Compound & Case & Functional & Remark & Result \\
\hline
gaseous CoH2F & name: fluorodihydridocobalt & ωB97M-V without VV10//ωB97X-D3(BJ) & a ground state's spin is unsure; a species has a lower, rearranged form & magnitude of the dipole moment 3.54 D \\
the reaction Mo(NH)(OH)Cl2* → Mo(NH)Cl2* + OH* on Mo/N-terminated β-Mo2N(001) & - & harmonic transition-state theory on RPBE//rev-vdW-DF2 & the program warned about an electronic state & log10 of the rate constant of the forward reaction in s⁻¹ at 200 °C 1.6; log10 of the rate constant of the forward reaction in s⁻¹ at 300 °C 3.7; log10 of the rate constant of the forward reaction in s⁻¹ at 400 °C 5.1; log10 of the backward rate constant in site⁻¹ s⁻¹ at 300 °C and unit coverages 9.6 \\
interstitial O in amorphous InGaZnO4 & at a site where it rests at charge 0 as a peroxide ion, with O bonded to Ga at 1.88 Å, Zn at 2.07 Å, and O bonded to Zn at 2.00 Å, Zn at 2.22 Å & DD-PBE0 & a learned potential made the glass; not checked against measurements, and a related check on crystals missed; one site in one model; includes a lasting rearrangement of the glass & charge-state transition level (0/2-) under the CBM 1.47 eV; charge-state transition level (0/2-) referenced to the VBM 2.06 eV \\
hydrolytic cleavage of the silicon–oxygen bond of the SiO2 model compound Si(OSiH3)F2-OSiH3 by H2O in an aqueous medium & +3 explicit H2O, pure H2O, associative & r²SCAN-D4/SMD//B3LYP-D4 & this method missed its lab check; in ωB97M-V/SMD it lies below a neighboring minimum, so is no barrier from that side & TS2 free energy referenced to the free reactants (H-transfer step, T = 25 °C) 17.6 kJ/mol \\
amorphous TiO2 surface with an OH density of 4.1 nm⁻² & tetrakis(dimethylamido)titanium adsorbed, lateral cell area: 1.46 nm² & transition-state theory on r²SCAN+rVV10 & not checked against measurements; one patch of a glass that a learned potential made & Arrhenius activation energy of molecular desorption at 250 °C 1.77 eV; log10 A (s⁻¹), molecular desorption, 250 °C 24.3; lg(k_des/s⁻¹), molecular desorption, T = 150 °C 3.2; lg(k_des/s⁻¹), molecular desorption, T = 250 °C 7.3; lg(k_des/s⁻¹), molecular desorption, T = 350 °C 10.0; lg(k_des/s⁻¹), molecular desorption, T = 450 °C 11.9 \\
amorphous Si3N4, surface groups: 4.3 NH2/nm² + 4.3 NH/nm² & B2H6 adsorbed, lateral cell area: 1.16 nm² & ωB97M-V//r²SCAN+rVV10 & not checked against measurements; one patch of a glass that a learned potential made; the slab has a lower form & energy of molecular adsorption, with negative values meaning bound -0.43 eV \\
zinc oxide & Bi incorporated on the Zn sublattice, charge +3, atom: Zn with 3 O at 1.90 to 1.91 Å, 5.3 Å from the defect & r²SCAN ΔSCF & such values missed their lab check, which had only other elements & Zn 2p BE shift vs. pristine crystal 1.65 eV; initial-state contribution to the Zn 2p core-level shift relative to the perfect crystal 1.82 eV; screening contribution to the Zn 2p binding-energy shift with respect to the pristine crystal -0.17 eV \\
isolated neutral Ca–Pb atom pair & lowest-energy state found, with respect to the isolated atoms & scalar-relativistic Hartree-Fock & not checked against measurements; lacks spin-orbit coupling, which matters here & V(r = 1.6 Å) 24.20 eV; V(r = 1.8 Å) 12.73 eV; V(r = 2 Å) 6.857 eV; V(r = 2.2 Å) 3.209 eV; V(r = 2.4 Å) 1.059 eV; V(r = 2.6 Å) -0.108 eV \\
reaction Ir(CH3CH(CH2)CH3)(CO)3* → Ir(CH3C(CH2)CH3)(CO)3* + H* on Al/Ir-terminated IrAl(110) & - & optB88-vdW//rev-vdW-DF2 & the same calculation in rev-vdW-DF2 missed its lab check; further bonds break past the saddle & energy barrier for the surface reaction from the adsorbed initial state 0.66 eV \\
electron-attachment-induced cleavage of vapor-phase InHF into neutral InH and the atomic fluorine anion & - & r²SCAN-D4//ωB97X-D3(BJ) & not checked against measurements & reaction threshold energy from thermochemistry at 0 K 0.53 eV \\
the aqueous oxidation of the Si-H bond of Si(SiH3)(SnH3)(OH)-H (a cluster model of SiGeSn) by HO2⁻ & 3 further explicit waters, etchant at 1 mol/L, multistep oxidation & PBE0-D3(BJ)/SMD//B3LYP-D4 & this method missed its lab check & G(reactant complex) − G(separated reactants) at 25 °C -12.4 kJ/mol; relative Gibbs energy of TS1 (Si-O formation, 25 °C, separated reactants taken as zero) 26.4 kJ/mol; relative Gibbs energy of the intermediate adduct (25 °C, separated reactants taken as zero) 1.4 kJ/mol; Gibbs energy of the second transition state relative to the separated reactants (H-O forms, Si-H breaks, O-O breaks and 2 H transfers, 25 °C) 44.4 kJ/mol; free energy of the product complex with respect to the isolated reactants at 25 °C -445.7 kJ/mol \\
isolated slab with 6 metal-atom layers built from bulk P42/nmc Hf0.5Zr0.5O2 in the (001) orientation & indices based on a 3.6 × 3.6 × 5.2 Å unit cell, layered Hf/Zr ordering, 3 adsorbed H2O per face, 26 Å² surface cell & HSE06 on r²SCAN+rVV10 geometries & not checked against measurements; the film left that phase as it relaxed, and what it became depends on the search & surface excess energy per unit area relative to the parent crystal and gaseous H2O at 0 K, averaged over both sides -0.455 J m⁻²; E − E_ref (ref.: bulk monoclinic P21/c with isolated H2O at 0 K) 2.9 meV per cation \\
gaseous AlMe2(NSi2H6) & name: (disilylamido)dimethylaluminium & ωB97M-V//ωB97X-D3(BJ) & - & ionisation energy (vertical) 9.59 eV \\
Ge–Si bond oxidation in Ge(SiH3)2F-SiH3 (SiGe model cluster) by aqueous HO2⁻ & with 3 extra water molecules treated explicitly, 1 mol L⁻¹ etchant, oxidation via a multistep mechanism & ωB97M-V/SMD//B3LYP-D4 & this method missed its lab check; ωB97M-V's barriers for Ge and SiGe are far above those from measured etch rates & Gibbs free energy barrier at 25 °C (largest rise from the reactants or any preceding minimum, including off-path minima) 39.7 kJ/mol; lg(k/s⁻¹) per bond from Eyring theory at 25 °C and c(etchant) = 1 mol/L 5.8 \\
Se-site-doped 2H-MoSe2 (P63/mmc) with an atomic ratio As/(Se + As) of 1% (3.2×10²⁰ cm⁻³) & layered bulk, neutral dopants in a periodic supercell, undoped r2SCAN+rVV10 lattice parameters, without SOC & r²SCAN on r²SCAN+rVV10 geometries & the same calculation in HSE06 missed its lab check & calculated doping-induced change in the separation of the host-like conduction and valence band edges -0.028 eV \\
(0001)-oriented wurtzite GaN between shorted (110)-oriented chromium electrodes & 8 cation planes thick, bcc Cr strained to fit the film, single domain & spin-polarized r²SCAN+rVV10 on geometries relaxed without spin & the same calculation in r2SCAN+rVV10 missed its lab check; an interface reacted; sensitive to spin; carriers spilled into the film in r2SCAN+rVV10, so barriers and fields reflect a pinned band edge, not the interface; includes any change in the interface's bonding & ferroelectric modulation of the electron barrier height (polarisation away from minus towards the electrode) -1.73 eV \\
gas-phase reaction SnMe(NMe2)3 → SnHMe(NMe2)2 + MeN=CH2 & - & PBE0-D3(BJ) & not checked against measurements & one-step enthalpic barrier at 298 K 230.5 kJ/mol; ΔS‡ (298 K, 1 bar), one step -10 J/(mol K) \\
bare W(100) & one impact of a neutral 8 eV He atom, incident along the normal, on a line that passes 1.86 Å from W at the top and 1.99 Å from W at the top, slab at 0 K & r²SCAN molecular dynamics & one trajectory, not a mean & total kinetic energy of the atoms remaining at the end of the 127 fs trajectory 0.68 eV; increase in potential energy at the end of the 127 fs run 0.39 eV; heat carried away to the surrounding material via damping during the entire 127 fs simulation 0.06 eV \\
lanthanum- and chlorine-doped TiO2 of the α-PbO2 type (1 La in place of titanium and 1 Cl in place of oxygen in 8 formula units) & relaxed to zero stress, lowest-energy configuration sampled & r²SCAN+rVV10 & this method missed its lab check; the α-PbO2-type cell is partly reconstructed; these methods wrongly put other TiO2 phases below rutile; the α-PbO2-type cell's phonons weren't tested & total energy with respect to the rutile phase 9.0 meV per formula unit \\
La substituting for Hf at the 180° domain wall on (100) in ferroelectric orthorhombic (Pca2_1) Hf0.5Zr0.5O2 & with the tetragonal pattern reversed and the polar layers in register, cations ordered in planes that alternate along c, charge -1, defect at (0, 0, 0) of the non-polar parent's cell, one defect per 51 Å² of wall, wall moving with oxygen crossing the cation plane & PBEsol on r²SCAN+rVV10 geometries & not checked against measurements & domain-wall propagation barrier in the absence of the defect, at equal wall area 0.116 eV \\
reduction half-reaction [MnCl2(H2O)4]⁺ + e⁻ → [MnCl2(H2O)4] in water & - & LC-ωPBE-D3(BJ)/SMD//B3LYP-D4 with no outer waters and a literature proton hydration energy & the same calculation in ωB97M-V/SMD missed its lab check; the method's mean absolute error on like measurements is 0.44 V & standard potential E° vs. SHE 1.57 V \\
reaction Ru(CH2CHCHCH2)(PhEt)* → Ru(cyclo[C(CHCH3)CHCHCHCHCH])(CH2CHCHCH2)* + H* on Ru(0001) precovered with 10.1 H per nm² & 1.59 nm² cell, PhEt: ethylbenzene & harmonic transition-state theory on rev-vdW-DF2 & this method missed its lab check on clean surfaces' barriers; the search may have missed a lower arrangement of the layer; may be too fast, as any rise to the separated fragments isn't counted & log10 of the rate constant of the forward reaction in s⁻¹ at 200 °C 9.0; log10 of the rate constant of the forward reaction in s⁻¹ at 300 °C 9.6; log10 of the rate constant of the forward reaction in s⁻¹ at 400 °C 10.0; base-10 logarithm of the reaction probability per incident gas molecule at 300 °C, if not blocked by the layer 0.0 \\
Ga-substituted Al0.67Sc0.33N in the layered hexagonal phase, kept flat, with Ga at 8.33% cation-site occupancy & zero pressure, one Al28Sc16Ga4N48 SQS & r²SCAN+rVV10 & not checked against measurements & relative energy with respect to the wurtzite phase 94.4 meV per formula unit \\
clean cobalt (0001) surface & reaction C6H17N2Si* + H2 → SiMe2(NMe2)2 + H* at a full inhibitor layer of bis(dimethylamino)dimethylsilane (bound by SiMe2(NMe2)2 → SiC6H17N2* + ½ H2; 0.7 per nm²), lateral cell area: 1.47 nm² & optB88-vdW//r²SCAN+rVV10 & r2SCAN+rVV10 missed its lab check on layers' densities and losses; a higher saddle may lie on the way; includes a rearrangement of the surface & transition-state energy relative to the adsorbed state 0.46 eV \\